According to HSE06+D3, ordered InTe0.25Se0.5S0.25 [P2/m] has an average bond length from In to its 4 closest atoms of 2.693 Å.